Calculated properties

We ran RPBE//r2SCAN+rVV10 on the reaction SiMe3(NMe2) → SiMe3* + NMe2* (SiMe3(NMe2) = (dimethylamino)trimethylsilane) on bare copper(111) (0.88 nm² cell) (remark: not checked against measurements) and found that its ΔE$_{r}$ for forming the adsorbed products from the non-interacting reactants is 1.72 eV.
When the splitting of surface-bound NH into adsorbed hydrogen and nitrogen atoms on Ru(0001) is calculated with rev-vdW-DF2 (remark: not checked against measurements), the reaction energy at infinite separation of the adsorbed species is -0.18 eV.
When the reaction O-[C3H9Si]* + RuCpEt(CO)2 → O-Ru(C5H5)(CO)2* + [C3H9Si]Et (RuCpEt(CO)2 = dicarbonyl(cyclopentadienyl)(ethyl)ruthenium) at a full inhibitor layer of (dimethylamino)trimethylsilane (bound by SiMe3(NMe2) + H* → SiC3H9* + C2H7N; 0.7 per nm²) on methylated amorphous SiO$_{2}$ with 2.8 × 10¹⁴ Si-CH$_{3}$/cm² and 1.4 × 10¹⁴ OH/cm² (SiOCH model) (1.45 nm² cell) is calculated with r2SCAN+rVV10 (remark: not checked against measurements; a spectator ligand has slipped on or left its metal; one patch of a glass that a learned potential made; the slab may have a lower form), the ΔE$_{r}$ for forming the adsorbed products from the non-interacting reactants is 1.75 eV and the reaction energy to the fully separated products, referenced to the separated reactants is 2.50 eV.
We ran r2SCAN+rVV10 on the reaction Mo(cht)(CO)3 → C10H7MoO3* + H* (by C-H scission; Mo(cht)(CO)3 = tricarbonyl(cycloheptatriene)molybdenum) at a full inhibitor layer of acetylacetone (enol) (bound by Hacac → C5H7O2* + ½ H2; 2.7 per nm²) on bare tungsten(110) (1.48 nm² cell) (remark: not checked against measurements; a product has no bond to the surface, and might desorb) and found that its ΔE$_{r}$ for forming the adsorbed products from the non-interacting reactants is -0.37 eV.
We ran RPBE//rev-vdW-DF2 on the Mo(321) surface reaction CpH_ads → Cp_ads + H_ads (remark: not checked against measurements) and found that its reaction energy at infinite separation of the adsorbed species is -1.12 eV.
When AlH(CH$_{3}$)Cl* dissociation to AlHCl* + CH$_{3}$* on Al$_{3}$Ti(110)-Al is calculated with r2SCAN+rVV10//rev-vdW-DF2 (remark: this method puts whole depositions too far uphill), the reaction energy at infinite separation of the adsorbed species is 0.50 eV.
When the reaction O-H* + AlMe2(OiPr) → O-AlMe2* + iPrOH (AlMe2(OiPr) = isopropoxodimethylaluminium) at a full inhibitor layer of (dimethylamino)trimethylsilane (bound by SiMe3(NMe2) + H* → SiC3H9* + C2H7N; 2.7 per nm²) on a-Al$_{2}$O$_{3}$ (7.2 OH/nm²) (1.11 nm² cell) is calculated with r2SCAN+rVV10 (remark: not checked against measurements; one patch of a glass that a learned potential made; the slab has a lower form), the ΔE$_{r}$ for forming the adsorbed products from the non-interacting reactants is -1.32 eV and the reaction energy to the fully separated products, referenced to the separated reactants is -0.29 eV.
We ran r2SCAN+rVV10//rev-vdW-DF2 on the dissociation of adsorbed HCO into adsorbed CH and O on the Ni/Si-terminated NiSi(111) surface (remark: not checked against measurements) and found that its reaction energy at infinite separation of the adsorbed species is -1.09 eV.
When the reaction F* + SiF3* → SiF4 (ligand's removal by a reducing agent's fragment; following SiF4 → SiF3* + F*; the grafted Si is bonded to one Ir of the surface) on adsorbate-free Ir(111) (1.02 nm² cell) is calculated with rev-vdW-DF2//r2SCAN+rVV10 (remark: not checked against measurements), the ΔE$_{rxn}$ (separated products) is -0.45 eV, the ΔE$_{rxn}$ (adsorbed products, before desorption) is -0.64 eV and the desorption energy of the gaseous product is 0.19 eV.
We ran RPBE//rev-vdW-DF2 on the reaction SiBr3I* → SiBr3* + I* on Si-terminated TaSi2(10-12) (remark: not checked against measurements; the surface itself rearranges) and found that its reaction energy at infinite separation of the adsorbed species is -0.96 eV.
We ran optB88-vdW//rev-vdW-DF2 on the reaction of adsorbed SiF with adsorbed H to give adsorbed HF and adsorbed Si on the Si-terminated (112) surface of tetragonal MoSi$_{2}$ (remark: not checked against measurements; the surface itself rearranges) and found that its reaction energy at infinite separation of the adsorbed species is 1.41 eV.
When the surface dissociation step CH(ad) → C(ad) + H(ad) on CoSi$_{2}$(110), Co/Si termination is calculated with RPBE//rev-vdW-DF2 (remark: not checked against measurements), the reaction energy at infinite separation of the adsorbed species is 0.96 eV.
We ran RPBE//rev-vdW-DF2 on the elementary step CHCHO* + * → HCO* + CH* on Rh(211) (remark: not checked against measurements) and found that its reaction energy at infinite separation of the adsorbed species is 0.02 eV.
When the reaction TiCpNCl2* → TiCpCl2* + N* on N/Ti-terminated TiN(100) is calculated with rev-vdW-DF2 (remark: this method puts whole depositions too far uphill), the reaction energy at infinite separation of the adsorbed species is 1.45 eV.
We ran rev-vdW-DF2 on the reaction cyclo[CH(Si)CHCHCHCH]* → (Cp)* + Si* on Si-terminated NiSi2(111) (remark: not checked against measurements) and found that its reaction energy at infinite separation of the adsorbed species is -0.17 eV.
We ran rev-vdW-DF2//r2SCAN+rVV10 on the reaction Si4H10(g) → Si2H5* + Si2H5* (dissociative adsorption; the two halves go to facing atoms of two dimer rows) at whichever two nearby dimer atoms give the lowest path (bare Si and bare Si) on clean Si(001)-2x1 (2.36 nm² cell) (remark: not checked against measurements; a state with two lone dangling bonds may have a lower, spin-polarized form) and found that its energy of the product relative to the separated reactants is -2.14 eV.
When the reaction CH3CHCH* → CH3CCH* + H* on Al/Ir-terminated IrAl(110) is calculated with RPBE//rev-vdW-DF2 (remark: not checked against measurements), the reaction energy at infinite separation of the adsorbed species is -0.47 eV.
We ran rev-vdW-DF2 on Al(N(CH$_{3}$)$_{2}$)(Me-amd)* → Al(N(CH$_{3}$)$_{2}$)* + Me-amd* on the Al/Rh-terminated RhAl(110) surface (Me-amd: N,N'-dimethylacetamidinate) (remark: this method puts whole depositions too far uphill) and found that its reaction energy at infinite separation of the adsorbed species is 0.57 eV.
When AlH(CH$_{3}$)I(a) → Al(CH$_{3}$)I(a) + H(a) on the Al-terminated (110) face of Al$_{3}$Ta is calculated with RPBE//rev-vdW-DF2 (remark: this method puts whole depositions too far uphill), the reaction energy at infinite separation of the adsorbed species is 0.61 eV.
We ran rev-vdW-DF2 on r2SCAN+rVV10 geometries on the reaction Si-O + HF → Si-F + H-O of one molecule with one Si-O bond in Si$_{40}$O$_{70}$ model of amorphous SiOₓ with x = 1.75 (at one 1.63 Å bond picked for a low transition state, with the attacked Si bonded to 4 O, and the leaving O to 2 Si at an angle of 119° to the bond) (remark: the same calculation in r2SCAN+rVV10 missed its lab check on reaction energies; the glass is a bond-switching model; the attacked bond doesn't fully break) and found that its overall reaction energy from the free gas molecule and guest-free glass to the product (negative if downhill) is -0.05 eV.
When dissociation of adsorbed NO into adsorbed N and adsorbed O on Si-terminated RhSi(011) with the MnP structure (b < a < c setting) is calculated with RPBE//rev-vdW-DF2 (remark: not checked against measurements), the reaction energy at infinite separation of the adsorbed species is -1.08 eV.
When the reaction HfCl4 → HfCl3* + Cl* (dissociative adsorption) on unfunctionalized a-HfO$_{2}$ (1.19 nm² cell) is calculated with HSE06-D3(BJ)//r2SCAN+rVV10 (remark: not checked against measurements; one patch of a glass that a learned potential made), the energy of reaction from isolated reactants to product is -2.82 eV and the reaction energy (from the separated reactants to the product, at the best site found) is -4.07 eV.
When the reaction [C2H2N3]* + Ru(tmm)(CO)3 → [C2H2N3]Ru(tmm)(CO)2* + CO (Ru(tmm)(CO)3 = tricarbonyl(trimethylenemethane)ruthenium) at a full inhibitor layer of 1,2,4-triazole (bound by triazole + NH2* → C2H2N3* + NH3; 3.4 per nm²), less one molecule per cell, on amorphous Si$_{3}$N$_{4}$ with surface densities of 4.3 NH$_{2}$ and 4.3 NH per nm² (1.16 nm² cell) is calculated with rev-vdW-DF2//r2SCAN+rVV10 (remark: not checked against measurements; its edge-sharing tetrahedra may be unusually reactive; one patch of a glass that a learned potential made; the slab has a lower form), the ΔE$_{r}$ for forming the adsorbed products from the non-interacting reactants is 0.28 eV.
When the reaction SiH3SiH* → SiH3* + SiH* on Ni-terminated δ-Ni2Si(100) (axes b < a < c) is calculated with rev-vdW-DF2 (remark: not checked against measurements), the reaction energy at infinite separation of the adsorbed species is -0.47 eV.
We ran r2SCAN+rVV10//rev-vdW-DF2 on TiI3(a) → TiI2(a) + I(a) on Ti5Si3(0001)-Si/Ti (remark: this method puts whole depositions too far uphill; run without spin, with rev-vdW-DF2's change with spin added; the program warned about an electronic state) and found that its reaction energy at infinite separation of the adsorbed species is -0.59 eV.
We ran r2SCAN on r2SCAN+rVV10 geometries on the reaction Si-O + HBr → Si-Br + H-O of one molecule with one Si-O bond in Si$_{22}$C$_{22}$O$_{33}$H$_{66}$ model of organosilicate glass (SiCOH) with a methyl-to-silicon ratio of 1 (at one 1.63 Å bond picked as typical, with the attacked Si bonded to 3 O and 1 C, and the leaving O to 2 Si at an angle of 148° to the bond) (remark: the same calculation in r2SCAN+rVV10 missed its lab check on reaction energies; the glass is a bond-switching model) and found that its overall reaction energy from the free gas molecule and guest-free glass to the product (negative if downhill) is 0.74 eV.
When the reaction O-H* + Mo(NtBu)2(NMe2)2 → O-Mo(NtBu)2(NMe2)* + HNMe2 (Mo(NtBu)2(NMe2)2 = bis(tert-butylimido)bis(dimethylamido)molybdenum) on a-Ta$_{2}$O$_{5}$ (4.7 OH/nm²) (1.27 nm² cell) is calculated with r2SCAN+rVV10 (remark: not checked against measurements; one patch of a glass that a learned potential made; the slab has a lower form), the ΔE$_{r}$ for forming the adsorbed products from the non-interacting reactants is -2.36 eV, the reaction energy to the fully separated products, referenced to the separated reactants is -1.38 eV and the desorption energy of the gaseous by-product is 0.98 eV.
When the carbon-depositing step CNH* → NH* + C* on mixed aluminum/scandium-terminated Al$_{3}$Sc(111) is calculated with optB88-vdW//rev-vdW-DF2 (remark: not checked against measurements; an adsorbed atom has sunk below the surface), the reaction energy at infinite separation of the adsorbed species is -1.85 eV.
We ran RPBE//rev-vdW-DF2 on SiH$_{2}$I* dissociation to SiH$_{2}$* and I* on C54-phase TiSi$_{2}$(131) with mixed Si/Ti termination (indexed with a < b < c) (remark: not checked against measurements) and found that its reaction energy at infinite separation of the adsorbed species is -0.81 eV.
We ran ωB97M-V//r2SCAN+rVV10 on the reaction EtOH → OEt* + H* (by O-H scission; EtOH = ethanol) on a-MoO$_{3}$ surface (4.1 OH nm⁻²) representing the native oxide of molybdenum (1.46 nm² cell) (remark: not checked against measurements; one patch of a glass that a learned potential made) and found that its ΔE$_{r}$ for forming the adsorbed products from the non-interacting reactants is -0.79 eV.
When the reaction COH* → CO* + H* on Al-terminated θ-CuAl2(001) is calculated with rev-vdW-DF2 (remark: not checked against measurements), the reaction energy at infinite separation of the adsorbed species is -0.20 eV.
When cyclo[CH$_{2}$CH$_{2}$CHCHCH]* → CpH* + H* on Co(0001) is calculated with optB88-vdW//rev-vdW-DF2 (remark: not checked against measurements), the reaction energy at infinite separation of the adsorbed species is -0.28 eV.